Calculations on CsC2N7O6 (space group P-1) with r²SCAN + SOC yield a valence spin splitting of 0.00 meV, a valence spin splitting coefficient α of 0.00 eV Å, a conduction spin splitting of 0.00 meV and a conduction spin splitting coefficient α of 0.00 eV Å.